AlH$_3$Rb$_3$Sb$_3$Sc$_2$ [R3, rhombohedral] was studied in DFT-PBEsol, where its isotropic shear modulus μ (Hill approximation) equals 8.57 GPa, its Hill Young's modulus E$_H$ equals 22.71 GPa, its largest normal-mode wavenumber at the simulation cell's Brillouin-zone center equals 1558 cm-1, its energy relative to the composition-weighted average of RbScSbH and RbAlSbH in their P3m1 forms equals 16.81 meV atom⁻¹, its Poisson's ratio (Hill) equals 0.326 and its longitudinal wave velocity of the polycrystalline aggregate equals 3.054 km/s.

Au$_3$F$_2$S [Immm, orthorhombic] (+2.4% uniaxial strain along [100]) was studied in r2SCAN+D3(BJ), where its unit-cell parameter a equals 3.620 Å, its cell parameter along the b axis equals 4.674 Å, its lattice parameter c equals 11.85 Å, its mass density equals 10.95 g cm⁻³, its mean distance to the closest neighbouring atom equals 2.272 Å and its smallest first-neighbour distance of sulfur equals 2.337 Å.